Simulation summary

Crystal & Symmetry & Theory & Computed energy gap [eV] \\
\hline
rhombohedral CoAgCu$_{2}$ & R3m & HSE06 hybrid DFT & 0.00 \\